First-principles data

crystal & case & theory & remark & result \\
\hline
low-cristobalite SiO2(101) carrying 4.9 single silanol (≡Si–OH) sites per nm² & etch step (*O)2(*S)SiF + H2O(g) → (*O)2SiF(OH) + *SH (H2O breaking the Si-S back bond; S in place of one of the site's O neighbours), 1.63 nm² supercell & r2SCAN+rVV10 & charges from the smooth valence density & net Bader charge on the Si atom involved in the reaction at the transition state 3.17 e; net Bader charge on the S atom involved in the reaction at the transition state -1.10 e; net Bader charge on the O atom involved in the reaction at the transition state -1.39 e; net Bader charge on the H atom involved in the reaction at the transition state 0.42 e \\
(0001) surface of β-Si3N4 with 6.0 OH and 6.0 NH groups per square nanometre & reaction AcOH → OAc* + H* (by O-H scission, opening one of the surface's Si-N bonds; AcOH = acetic acid), 1.50 nm² surface unit cell & r2SCAN+rVV10 & the slab has a lower form & net Bader charge of the reacting Si atom at the TS 3.20 e; net Bader charge of the reacting N atom at the TS -2.01 e; net Bader charge of the reacting O atom at the TS -1.32 e; net Bader charge of the reacting H atom at the TS 0.43 e \\